{"formula": "bare anatase TiO2(101)", "case": "Cl atom (bonded to Ti of the surface) of reacted SiMe3Cl (split into C3H9Si (on O) and Cl (on Ti)), coverage 0.86 per nm²", "xc": "PBEsol ΔSCF on r2SCAN+rVV10 geometries", "remark": "not checked against measurements; other products may be lower", "core-level Cl 2p3/2 binding-energy shift (relative to Cl bonded to Si in gaseous SiMe3Cl) [eV]": -2.10}
{"formula": "amorphous In-Ga-Zn oxide (In:Ga:Zn = 3:1:1)", "case": "O atom (bonded to 3 In and 1 Ga; 3.32 Å from the defect) at an O vacancy (charge +2; the missing O was bonded to 1 In and 2 Ga; nearest metals Ga at 2.0 Å, In at 2.1 Å, Ga at 2.3 Å, Zn at 2.7 Å and In at 3.4 Å)", "xc": "HSE06 on r2SCAN geometries", "remark": "such values missed their lab check; a learned potential made the glass", "quadrupole coupling C_Q of ¹⁷O [MHz]": 4.16}
{"formula": "HfF4(100) with one added HfF4 unit", "case": "reaction Hf* + 4 F* + 2 Hhfac(g) → HfF2(hfac)2(g) + 2 HF(g) at the added Hf atom (originally bonded to 6 F), 1.52 nm² cell", "xc": "rev-vdW-DF2//r2SCAN+rVV10", "remark": "r2SCAN+rVV10 missed its lab check on which materials etch", "overall reaction energy per atom removed [eV]": 1.09}
{"formula": "molybdenite (molybdenum disulphide)", "sg": "P63/mmc, No. 194", "case": "(H_i + Cl_S) complex, 2H polytype, at the measured lattice, charge 0, Cs symmetry, local vibrational mode: the 4th highest of 5, mostly of atoms other than the defect's H, in a phonon gap", "xc": "r2SCAN meta-GGA", "remark": "its lab check passed, but had no case like this", "isotope shift of the harmonic wavenumber (³⁷Cl in place of ³⁵Cl at a Cl 1.86 Å from the defect's H) [cm-1]": -4.3}